Computed values

Measurements on unstrained HfO2 (phase not stated) find a smallest direct gap of 5.9 eV.
Task: estimate the DD-RSH-CAM result for HfO2 (P42/nmc) (+4.5% uniaxial strain along [001]).
Answer: calculated Eg^dir 7.479 eV